1. H-passivated Si(111) (one H per top-layer Si) after substitution of I for H at 2.6 nm⁻², recoil ejection of SiI from the surface, kick along the outward normal to the group SiI as a whole, which has 3 Si-Si bonds to the surface and whose Si lies 2.48 Å below the highest atom, 1.15 nm² cell at 0 K, one trajectory after a recoil of 29.13 eV, the departing fragment being the kicked atoms with any ligands that hung on them, less any that have broken away: r²SCAN molecular dynamics maximum restoring force on the departing fragment 4.77 eV/Å, upward displacement of the departing fragment at the peak retarding force 1.22 Å